{"formula": "B2 ScZn", "case": "(110) surface plane", "xc": "RPBE", "DFT (RPBE) adsorption energy for N* [eV]": -1.80}
{"formula": "Tl5CeS4", "sg": "C2/m", "case": "(100) surface plane", "xc": "RPBE", "remark": "relaxed again to an a axis 23% longer than its try's", "DFT (RPBE) adsorption energy for N* [eV]": 1.96}